Formula; Space group; Method; 5d-projected electron count per Hf site in the occupied bands; Hf 5d-band center vs. EF (occupied states) [eV]; 3d-projected electron count per Cu site in the occupied bands; Cu 3d-band center vs. EF (occupied states) [eV]; 2p-projected electron count per N site in the occupied bands; N 2p-band center vs. EF (occupied states) [eV]
Hf4CuN2; Cmcm; r2SCAN meta-GGA; 2.8; -2.67; 9.6; -3.76; 4.1; -5.24